| formula | symmetry | case | functional | remark | calculated band gap [eV] | measured |
|---|---|---|---|---|---|---|
| HfSe3 | P21/m | -1.5% uniaxial strain along [010] | HSE06+D3(BJ) | - | 0.4 | unstrained HfSe3 (ZrSe3 type, P21/m): optical gap 1.02 eV (diffuse reflectance spectroscopy) |
| HfNbRuN3 | P312 | - | HISS | - | 0.0 | - |
| TiHfSe4 | P2/m, no. 10 | - | r2SCAN meta-GGA | doubtful: the gap is so narrow that the bands may be crossed or inverted | 0.1 | - |
| Al2CaO4 | P21/m, no. 11 | uniaxial [100] strain of -2.4% | r2SCAN-L | - | 5.1 | - |
| SnRhV | F-43m, no. 216 | - | B1WC | - | 1.3 | - |
| Al2NP | R3m, no. 160 | - | HSEsol | - | 0.3 | - |
| MgAs2 | I4122 | at 4 GPa | DD-RSH-CAM | - | 1.5 | - |
| L12 PtNi3 | Pm-3m | +1.5% biaxial strain in the (001) plane, other dimensions held | r2SCAN meta-GGA | - | 0.0 | - |
| Al5As3Sb2 | Imm2 | on the lattice of Ga5As3Sb2 | HSE06 hybrid DFT | - | 1.4 | - |
| SnCa3Sr3S8 | R-3m, no. 166 | - | TASK | - | 2.2 | - |
| CdNi6Nb | P4/mmm, no. 123 | - | HSE06 hybrid DFT | - | 0.0 | - |
| SnO2 | Fddd | - | RS-DDH | - | 4.0 | SnO2 (rutile, P42/mnm): band gap 3.59 eV (direct forbidden) |